{"formula": "KTlO2", "sg": "R-3m", "case": "(11-20) surface, 8.6 Å film", "xc": "r2SCAN", "electron affinity [eV]": 3.21}